First-principles data

Task: estimate the DFT (r2SCAN) result for calcium and silicon co-doped Al0.75Sc0.25N, hexagonal BN-like polymorph with planarity enforced, 4.17% and 4.17% of cation sites respectively (stress-free, Al32Sc12Si2Ca2N48 SQS supercell, one configuration) (remark: not checked against measurements).
Answer: lattice constant a 3.424 Å and lattice constant c 4.273 Å

Task: estimate the DFT (PBEsol) result for rs-ZnO with 8.33 cation% Na and 8.33 cation% Al (stress-free, Zn40Na4Al4O48 SQS supercell, one configuration) (remark: not checked against measurements).
Answer: lattice constant a 4.264 Å